At the optB88-vdW//rev-vdW-DF2 level, the elementary step MoO2(CH3)Cl* + * → MoO2Cl* + CH3* on Mo(111) (remark: the same calculation in rev-vdW-DF2 missed its lab check) shows a forward barrier Ea,fwd, referenced to the adsorbed reactant of 0.02 eV.
According to rev-vdW-DF2, the carbon-depositing step CCHC(O)CHCC* → CCHC(O)CHC* + C* on the (211) face of rhodium (remark: this method missed its lab check) has a forward barrier Ea,fwd, referenced to the adsorbed reactant of 1.05 eV.
According to rev-vdW-DF2, *CH3N → *CH2N + *H over Ru(10-15) (remark: this method missed its lab check) has a forward barrier Ea,fwd, referenced to the adsorbed reactant of 0.63 eV.